First-principles data

crystal & space group & functional & remark & result \\
\hline
cubic TlPr3 & Pm-3m, cubic & r2SCAN & 4f moments left out & log moment slope with log volume 5.83; hydrostatic bulk modulus 39.9 GPa \\
tetragonal CrMnMg6O8 & P4/mmm, tetragonal & r²SCAN+U & - & log moment slope with log volume 0.01; hydrostatic bulk modulus 165 GPa \\
Sr5In3 & I4/mcm & r2SCAN & - & log moment slope with log volume 0.75 \\
orthorhombic Ni13Yb4C4 & Cmmm, orthorhombic & r2SCAN & - & log moment slope with log volume 2.03; hydrostatic bulk modulus 161 GPa \\
MnRhZn2 & Fm-3m & r2SCAN & - & log moment slope with log volume 0.49; hydrostatic bulk modulus 146 GPa \\
trigonal Ir2RhCo2 & P-3m1, trigonal & r2SCAN & - & log moment slope with log volume 0.75; hydrostatic bulk modulus 284 GPa \\
Mn3Fe2Ge3 & P63/mcm & r2SCAN & - & log moment slope with log volume 0.72; hydrostatic bulk modulus 116 GPa \\
EuPd2P2 & I4/mmm & r2SCAN & - & log moment slope with log volume 0.03; hydrostatic bulk modulus 120 GPa \\
orthorhombic Mn2YCaO6 & Pmn2_1, orthorhombic & r²SCAN+U & - & log moment slope with log volume 0.46; hydrostatic bulk modulus 187 GPa \\
hexagonal RuFe3Ta2 & P6_3/mmc, hexagonal & r2SCAN & - & log moment slope with log volume 1.71; hydrostatic bulk modulus 198 GPa \\
rhombohedral RhCu3Ba2F12 & R-3m, rhombohedral & r2SCAN & - & log moment slope with log volume 0.01; hydrostatic bulk modulus 49.9 GPa \\
monoclinic FeTm3Si3 & C2/m, monoclinic & r2SCAN & 4f moments left out & log moment slope with log volume 1.25; hydrostatic bulk modulus 100 GPa \\
MgRu6Ga5 & Immm & r2SCAN & - & log moment slope with log volume 4.70; hydrostatic bulk modulus 196 GPa \\
MnFe3B4 & Pmm2 & r2SCAN & - & log moment slope with log volume 1.40; hydrostatic bulk modulus 235 GPa \\
tetragonal AuVTi2 & P4_2/mmc, tetragonal & r2SCAN & - & log moment slope with log volume 2.01; hydrostatic bulk modulus 146 GPa \\
Mg2Co3Ni & R-3m & r2SCAN & - & log moment slope with log volume 0.67; hydrostatic bulk modulus 123 GPa \\
monoclinic NiSrBa3 & Cc, monoclinic & r²SCAN+rVV10 & - & log moment slope with log volume 0.61; hydrostatic bulk modulus 11.2 GPa \\
tetragonal ZnMnLa2N & P4/mmm, tetragonal & r2SCAN & - & log moment slope with log volume 0.51; hydrostatic bulk modulus 78.8 GPa \\
hexagonal Fe3Si (triiron silicide) & P6_3/mmc, hexagonal & r2SCAN & - & log moment slope with log volume 1.10; hydrostatic bulk modulus 162 GPa \\
monoclinic La6Si2C & P2_1/c, monoclinic & r2SCAN & - & log moment slope with log volume 1.21; hydrostatic bulk modulus 35.2 GPa \\
V5Rh6Ga & Immm & r2SCAN & - & log moment slope with log volume 3.98; hydrostatic bulk modulus 226 GPa \\
tetragonal Pd6CoFe & P4/mmm, tetragonal & r2SCAN & - & log moment slope with log volume 0.11; hydrostatic bulk modulus 182 GPa \\
orthorhombic Pd3NiV2 & Pmm2, orthorhombic & r2SCAN & - & log moment slope with log volume 3.30; hydrostatic bulk modulus 181 GPa \\
GdCuIn & P-62m & r2SCAN & - & log moment slope with log volume 0.03; hydrostatic bulk modulus 80.0 GPa \\